## cristobalite-type boron phosphate
fully quasi-harmonic phonons in HSE06 (with r2SCAN's k-mesh correction) results
directionally averaged coefficient of linear thermal expansion at 300 K from HSE06 within the full quasiharmonic approximation: 6.1 ×10⁻⁶ K⁻¹
experiment: linear thermal expansion coefficient = 9 10⁻⁶/K (298 to 1273 K)